{"formula": "InAs", "sg": "F-43m", "case": "under a constant hydrostatic tension of 2 GPa, in tension along [100], other stresses relaxed, stress and strain counted from the hydrostatic state", "xc": "r²SCAN", "length of the most stretched In–As bond at 0% tensile strain [Å]": 2.679, "length of the most stretched In–As bond at 1% tensile strain [Å]": 2.683, "length of the most stretched In–As bond at 2.5% tensile strain [Å]": 2.688, "length of the most stretched In–As bond at 5% tensile strain [Å]": 2.699, "length of the most stretched In–As bond at 7.5% tensile strain [Å]": 2.711, "length of the most stretched In–As bond at 10% tensile strain [Å]": 2.725}